First-principles data

When the band of the O-H stretch of weakly hydrogen-bonded OH bonded to Si (one mode per cell) at the reacting site before the step O-H* + O-MoCl4* → (O)2MoCl3* + HCl (earlier: MoCl5 binds at O-H and loses Cl as HCl) on amorphous SiO2 with 4.1 OH per nm² (1.5 nm² cell) is calculated with rev-vdW-DF2 (remark: one small patch, and a learned potential made the glass), the mean bond distance of the stretching bonds is 0.975 Å.